HSE06@PBE run on gallium selenide (GaSe), two-dimensional crystal, -2% biaxial strain in its plane finished: ionization energy = 6.4 eV
DFT-HSE06 run on Sn2TiS3Se3, two-dimensional crystal (remark: doubtful) finished: ionization energy = 6.4 eV
DFT-PBE run on VSeTe, two-dimensional crystal (remark: doubtful) finished: ionization energy = 4.9 eV
DFT-PBE run on InGaSeTe2, two-dimensional crystal, on the lattice of InSbSeTe2 finished: ionization energy = 5.1 eV
DFT-PBEsol run on Hf2Pt2Se3S5, two-dimensional crystal, +1.5% biaxial strain in its plane finished: ionization energy = 5.8 eV
HSEsol run on SnSSe, sheet (remark: doubtful) finished: ionization energy = 6.9 eV
DFT-PBEsol run on PbSnCl4, two-dimensional crystal, on the lattice of PbSnBr4 finished: ionization energy = 6.9 eV
DFT-PBEsol run on PtSe2, sheet, +4% uniaxial strain in its plane, at right angles to a shortest lattice vector finished: ionization energy = 5.6 eV
DFT (LDA) run on GeBiSbTe4, two-dimensional crystal, +0.5% biaxial strain in its plane (remark: doubtful) finished: ionization energy = 5.5 eV
DFT-HSE06 run on cobalt(II) bromide (CoBr2), two-dimensional crystal finished: ionization energy = 7.1 eV
DFT (LDA) run on AgInI2, sheet finished: ionization energy = 5.4 eV
DFT-PBEsol run on AlNbAs2I2, two-dimensional crystal (remark: doubtful) finished: ionization energy = 5.7 eV
DFT-HSE06 run on GeBi2Se2Te2, two-dimensional crystal (remark: doubtful) finished: ionization energy = 6.1 eV
rSCAN run on ordered Cd0.5Zn0.5Cl2, two-dimensional crystal finished: ionization energy = 8.3 eV
DFT-PBE run on GaS, sheet finished: ionization energy = 6.3 eV
DFT-PBE run on ZnAl2Se4, sheet, on the lattice of ZnAl2S4 finished: ionization energy = 4.2 eV
DFT-PBEsol run on SnPt2SSe5, two-dimensional crystal, +0.5% uniaxial strain in its plane, at right angles to a shortest lattice vector (remark: doubtful) finished: ionization energy = 5.6 eV
DFT-PBE run on SnCdSe2, two-dimensional crystal (remark: doubtful) finished: ionization energy = 5.2 eV
DFT-PBEsol run on Hf2ZrS2Se4, two-dimensional crystal, +2% biaxial strain in its plane finished: ionization energy = 5.9 eV
PW91 run on WSeTe, two-dimensional crystal (remark: doubtful) finished: ionization energy = 5.2 eV
HSE06@PBE run on WSSe, two-dimensional crystal finished: ionization energy = 5.6 eV
DFT-HSE06 run on MoWTe3S, sheet finished: ionization energy = 5.2 eV
DFT-PBE run on Sb2SeTe2, two-dimensional crystal finished: ionization energy = 5.0 eV
vdW-DF2 run on MnBi2Te4, two-dimensional crystal finished: ionization energy = 5.2 eV